{"formula": "IrF6(ads) on Ir(211)", "xc": "r2SCAN+rVV10//rev-vdW-DF2", "remark": "the same calculation in rev-vdW-DF2 missed its lab check on binding energies; some starts fell apart, so it may be short-lived", "harmonic free energy of adsorption at 10 Pa and 200 °C [eV]": -2.22, "harmonic free energy of adsorption at 10 Pa and 300 °C [eV]": -1.97, "harmonic free energy of adsorption at 10 Pa and 400 °C [eV]": -1.72}
{"formula": "Ru (0001), bare", "case": "tetrakis(dimethylamido)hafnium adsorbed on a full inhibitor layer of (dimethylamino)trimethylsilane (bound by SiMe3(NMe2) → SiC5H14N* + ½ H2; 1.9 per nm²), slab cell with a surface area of 1.57 nm²", "xc": "optB88-vdW//r2SCAN+rVV10", "remark": "not checked against measurements", "non-dissociative adsorption energy (negative if bound) [eV]": -0.85}
{"formula": "cubic tungsten (W)", "sg": "Im-3m", "case": "uniaxial strain ⊥ (100), zero transverse strain", "xc": "PBEsol", "remark": "not checked against measurements; in r2SCAN an instability sets in before the peak", "ideal strength under uniaxial strain (first maximum of the true stress) [GPa]": 54.7, "engineering tensile strain at peak stress [%]": 30}
{"formula": "gas-phase dissociative electron attachment e⁻ + Al(nPr)Cl2 → Al(nPr)Cl + Cl⁻", "xc": "B2GP-PLYP-D3(BJ)//ωB97X-D3(BJ)", "remark": "not checked against measurements", "thermodynamic threshold (T = 0 K) [eV]": 1.51}